compound, symmetry, theory, result
C18H10F8N2O2, "C2/c, no. 15", r2SCAN+rVV10, mean Bader basin volume (C) 8.2 Å³; mean Bader basin volume (H) 5.9 Å³; mean Bader basin volume (O) 17.0 Å³; mean Bader basin volume (N) 11.1 Å³; mean Bader basin volume (F) 15.4 Å³
Y6Ge2AsTe3, "C2/m, no. 12", r2SCAN+rVV10, mean Bader basin volume (Y) 16.5 Å³; mean Bader basin volume (Ge) 35.5 Å³; mean Bader basin volume (As) 34.6 Å³; mean Bader basin volume (Te) 40.5 Å³
Ni5GaSe8, "F-43m, no. 216", r2SCAN, mean Bader basin volume (Ni) 11.5 Å³; mean Bader basin volume (Ga) 14.8 Å³; mean Bader basin volume (Se) 23.9 Å³
LaMg5Cu2, Immm, r2SCAN, mean Bader basin volume (La) 27.0 Å³; mean Bader basin volume (Mg) 11.8 Å³; mean Bader basin volume (Cu) 44.0 Å³
CaP, P-6m2, r2SCAN, mean Bader basin volume (Ca) 14.5 Å³; mean Bader basin volume (P) 34.1 Å³
YPt4Zn8, "I4/mmm, no. 139", r2SCAN, mean Bader basin volume (Y) 15.5 Å³; mean Bader basin volume (Pt) 20.6 Å³; mean Bader basin volume (Zn) 13.4 Å³
BaCaMoF7, "P21/c, no. 14", r2SCAN+U, mean Bader basin volume (Ba) 24.5 Å³; mean Bader basin volume (Ca) 11.6 Å³; mean Bader basin volume (Mo) 12.6 Å³; mean Bader basin volume (F) 14.6 Å³
Ba5In2Bi, "I4/mcm, no. 140", r2SCAN, mean Bader basin volume (Ba) 36.6 Å³; mean Bader basin volume (In) 52.2 Å³; mean Bader basin volume (Bi) 66.4 Å³
ScIrCl6, "C2, no. 5", r2SCAN+rVV10, mean Bader basin volume (Sc) 9.5 Å³; mean Bader basin volume (Ir) 14.8 Å³; mean Bader basin volume (Cl) 27.0 Å³
Fr2SbI5, "I4mm, no. 107", r2SCAN+rVV10, mean Bader basin volume (Fr) 45.6 Å³; mean Bader basin volume (Sb) 26.9 Å³; mean Bader basin volume (I) 51.6 Å³
NdNi2Ge2, "I4/mmm, no. 139", r2SCAN, mean Bader basin volume (Nd) 19.0 Å³; mean Bader basin volume (Ni) 13.9 Å³; mean Bader basin volume (Ge) 18.2 Å³
NaPuCl6, Fm-3m, r2SCAN+U, mean Bader basin volume (Na) 9.7 Å³; mean Bader basin volume (Pu) 16.6 Å³; mean Bader basin volume (Cl) 34.7 Å³
La2Y, "Immm, no. 71", r2SCAN, mean Bader basin volume (La) 37.4 Å³; mean Bader basin volume (Y) 32.2 Å³
K4AtBr3, "Cmmm, no. 65", r2SCAN+rVV10, mean Bader basin volume (K) 22.4 Å³; mean Bader basin volume (At) 63.0 Å³; mean Bader basin volume (Br) 49.7 Å³
MgTa2Ir3, "P4/mmm, no. 123", r2SCAN, mean Bader basin volume (Mg) 5.0 Å³; mean Bader basin volume (Ta) 12.3 Å³; mean Bader basin volume (Ir) 21.4 Å³
LaNiRuB2, "I-4m2, no. 119", r2SCAN, mean Bader basin volume (La) 21.0 Å³; mean Bader basin volume (Ni) 11.8 Å³; mean Bader basin volume (Ru) 16.1 Å³; mean Bader basin volume (B) 11.7 Å³